SmPdIn (space group P$\bar{6}$2m), (11$\bar{2}$1)-oriented surface by r2SCAN -> surface energy 1.09 J/m²
Al$_6$C$_3$N$_2$ (space group R$\bar{3}$m), (0001)-oriented surface by r2SCAN+rVV10 -> surface energy 1.36 J/m²